## reaction SiH₂(CH=CH2)(g) + e⁻ → SiH₂⁻(g) + C₂H₃(g)
PBE0-D3(BJ)//ωB97X-D3(BJ) results
remark: not checked against measurements
Eth (thermochemical, 0 K): 2.11 eV

## the gas-phase ion-pair formation e⁻ + LuMe3 → LuMe2⁺ + CH3⁻ + e⁻
PBE0-D3(BJ)//ωB97X-D3(BJ) results
remark: not checked against measurements
Eth (thermochemical, 0 K): 8.74 eV

## gas-phase ion-pair formation e⁻ + Ir(OMe) → Ir⁻ + OCH3⁺ (rearranged) + e⁻
ωB97M-V//ωB97X-D3(BJ) results
remark: not checked against measurements
Eth (thermochemical, 0 K): 8.57 eV

## gas-phase dissociative electron attachment e⁻ + Ru(Me-amd)(CO) → Ru(CO) + Me-amd⁻, Me-amd: N,N'-dimethylacetamidinato
PBE0-D3(BJ)//ωB97X-D3(BJ) results
remark: not checked against measurements
Eth (thermochemical, 0 K): 1.79 eV